{"compound": "gas-phase reaction CH3CH(CH3)CH(CH3)CH3 → CH3CH(CH3)CHCH3 + CH3", "method": "optB88-vdW//PBE0-D3(BJ)", "remark": "not checked against measurements", "enthalpy change for the reaction at 298 K [kJ mol⁻¹]": 344.5}
{"compound": "SiHMe3 adsorbed on a free monolayer of h-BN", "system": "adsorbed as the whole molecule, 0.74 per square nanometre", "method": "ωB97M-V//r²SCAN+rVV10", "remark": "not checked against measurements", "adsorption energy, defined as E(adsorbate/surface) − E(surface) − E(free adsorbate) [eV]": -0.36}
{"compound": "decomposition of surface-bound SiHI to surface-bound SiI and hydrogen adatom on Mo(321)", "method": "harmonic transition-state theory on RPBE//rev-vdW-DF2", "log10 kf(200 °C) in s⁻¹": 12.9, "log10 kf(300 °C) in s⁻¹": 12.9, "log10 kf(400 °C) in s⁻¹": 13.0, "log₁₀(k_−1/s⁻¹), reverse step, per site with θ = 1 for each reacting adsorbate, T = 300 °C": 9.0}
{"compound": "CHF₂CHF₂(g) + e⁻ → CHF₂⁻(g) + CHF₂(g)", "system": "parent molecule: 1,1,2,2-tetrafluoroethane", "method": "B2GP-PLYP-D3(BJ)//ωB97X-D3(BJ)", "remark": "not checked against measurements", "thermochemical onset at 0 K [eV]": 3.27}
{"compound": "β-Si3N4", "space_group": "P63/m", "system": "Sb on Si's site, net spin 1 μB at charge -2 and 0 μB at charge -3", "method": "DFT (r2SCAN)", "remark": "it has rearranged away from the named sites; such energies were too low in their lab check", "vertical absorption energy for exciting an electron from the defect at charge -3 to the conduction band [eV]": 1.90, "vertical luminescence energy for valence-band hole capture, initial defect charge -3 [eV]": 3.09}
{"compound": "bare silicon (100) with p(2×2) dimer buckling", "system": "recoil ejection of Si from the surface, outermost Si atom (3 Si–Si bonds to the surface) given a recoil energy of 8.431 eV along the outward normal, 1.18 nm² cell, 0 K, single trajectory", "method": "r²SCAN molecular dynamics", "maximum restoring force on the Si atom [eV/Å]": 3.64, "silicon height increase Δh at peak force [angstrom]": 1.16, "exit angle relative to the surface normal as the silicon breaks free [degrees]": 33, "E∥ of Si as it clears the surface [eV]": 0.35, "lattice kinetic energy as the departing Si atom clears the slab [eV]": 0.36, "max. displacement in the slab as the Si gets clear [angstrom]": 1.07}
{"compound": "clean GaN(10-10) surface after uptake of 6.1 F atoms/nm²", "system": "reaction 1/2 F2(g) → F(surface), 0.99 nm² surface cell", "method": "HSE06//r²SCAN+rVV10", "remark": "not checked against measurements; a rebuilt layer, which a real surface needn't reach", "integral reaction energy at this coverage, averaged from zero coverage [eV]": -3.18, "mean energy of reaction for raising the coverage from 2.0 per nm² to this value [eV]": -3.33}
{"compound": "hydroxylated wz-ZnO(0001) with 5.6 bridging OH per nm²", "system": "reaction O-H* + InMe3 → O-InMe2* + CH4 (first ligand exchange), 1.08 nm² surface cell", "method": "transition-state theory on HSE06-D3(BJ)//r²SCAN+rVV10", "remark": "r2SCAN+rVV10 missed its lab check on barriers; the polar slab has an unscreened field", "log10 of the rate coefficient in s⁻¹ for crossing the barrier out of the adsorbed state at 100 °C": 2.9, "log10 of the rate coefficient in s⁻¹ for crossing the barrier out of the adsorbed state at 200 °C": 5.0, "log10 of the rate coefficient in s⁻¹ for crossing the barrier out of the adsorbed state at 300 °C": 6.4, "log10 of the rate coefficient in s⁻¹ for crossing the barrier out of the adsorbed state at 400 °C": 7.4}
{"compound": "non-centrosymmetric orthorhombic HfO₂ (Pca2_1) with a cation-site Al fraction of 12.5%, a compensating O-site vacancy fraction of 3.12% and dopant clustering on adjacent sites", "system": "unstressed, Hf₂₈Al₄O₆₂ simulation cell, uniform polarization switching through a tetragonal intermediate structure", "method": "r²SCAN+rVV10", "remark": "not checked against measurements; the tetragonal structure is distorted", "switching barrier Eb [meV per formula unit]": 57.4, "energy offset of the reversed-polarization state from the starting state, without dopant migration [meV per formula unit]": 44.9, "c-axis spontaneous polarization, half the polarization change on switching [μC/cm2]": 40.4}
{"compound": "HfO₂ on Al₂O₃ (both amorphous)", "system": "Hf atom (bonded to 1 H at 1.90 Å and 7 O at 2.00 to 2.73 Å; bonded to the added H; 1.1 Å into the amorphous HfO2 from the interface) at interstitial H (charge -1; 0.1 Å into the amorphous HfO2 from the interface) in a stack", "method": "hybrid DFT (HSE06)", "remark": "one small model of the interface; includes a wider rearrangement of the stack", "ground-state intrinsic atomic orbital charge q_IAO of Hf [e]": 1.46}
{"compound": "a free-standing (100) film of 6 cation layers cut from θ (C2/m) Al2O3", "system": "indexed on a 11.8 × 2.9 × 5.6 Å cell, 2×1 cell, with 1 × (O added as a peroxide) on each face per 33 Å² cell", "method": "r²SCAN+rVV10", "remark": "not checked against measurements; rough", "ΔE(S→T) [eV]": 4.7}
{"compound": "cubic yttria", "system": "Mg interstitial (Mgᵢ), at the lowest point of the migration energy curve", "method": "hybrid DFT (HSE06)", "remark": "a rival form or path lies close; not checked against measurements", "V_rel (q = +2, EF = VBM) [Å³]": 10.6, "relaxation volume of the defect with charge +2, electron chemical potential at the CBM [Å³]": 19.8}